Computed values

LAK on r2SCAN geometries gives an O atom (neighbours Ga at 1.87 Å (which has 4 O), In at 2.12 Å (4 O), In at 2.16 Å (5 O); 2.61 Å from the defect) at an O vacancy holding one H (charge +1; as H on metal; the missing O was bonded to 2 In, 1 Ga and 1 Zn; nearest metals Ga at 1.8 Å, In at 2.2 Å, In at 2.3 Å, Zn at 2.4 Å and In at 3.6 Å) in a-InGaZnO4 obtained at a quenching rate of 270 K ps⁻¹ (remark: such values missed their lab check; a learned potential made the glass) a nuclear quadrupole coupling constant C_Q of ¹⁷O of 6.32 MHz and a quadrupole asymmetry parameter η of 0.17.